Computed values

## potassium bismuth disulfide(112̄0) surface (R3̄m, No. 166), t_film = 12.3 Å
DFT-r2SCAN results
VBM depth below vacuum: 4.6 eV

## Mg₃CdS₄ (R3m, No. 160), In_{Cd}, doped at 1 in 4, biaxially strained by -1.5% in the (111) plane
WC results
highest spin moment of any atom: 0.167 Bohr magnetons

## rock salt caesium fluoride, Rb_{Cs}, 1 of 16 replaced
DFT-PBEsol results
ΔE_sub: 0.0 eV

## W₂MoS₃Se₃ (Cm, No. 8), freestanding sheet, 2-layer stack
HSE06@PBE results
remark: doubtful
VBM depth below vacuum: 5.5 eV

## SnSiO4 (Cmmm), (010) surface, 6.5 Å film
DFT-PBEsol results
calculated minimum direct energy gap: 1.555 eV

## Sn₂Ge₂SeTe₃(010) surface (Cm, No. 8), t_film = 4.3 Å
HSE06@PBE results
calculated bandgap energy: 1.2 eV

## Ta₂NbGe₆ (C222, No. 21), Al_{Ge} (next to 5 Ge, 3 Nb and 2 Ta), 1 of 24 replaced
DFT-r2SCAN results
density of states within about 0.4 eV of the Fermi energy: 0.316 states/eV per atom

## wurtzite AlSb (P63mc), (11-20) surface, 4.4 Å film
DFT-PBEsol results
conduction band minimum below the vacuum level: 3.9 eV
experiment: AlSb (F-43m): electron affinity 3.64 eV